compound & space group & case & functional & remark & WF [eV] \\
\hline
ScBiS$_{2}$ & - & (010) slab, approximately 7 Å in thickness, {11-20}-oriented in the parent hexagonal frame, lutetium in place of the outermost scandium & PBEsol & doubtful & 3.75 \\
YTi$_{2}$Rh$_{2}$ (100) & I4/mmm & d$_{slab}$ = 8.4 Å & PBEsol & - & 3.86 \\